First-principles data

r2SCAN gives monoclinic Br₃ClIr (space group Cc, no. 9) an electronic density of states near the Fermi level (within about 0.2 eV) of 0.565 states/eV per atom, a spin polarization near the Fermi level of -62.51 % and a largest atomic spin magnetic moment of 0.426 μB.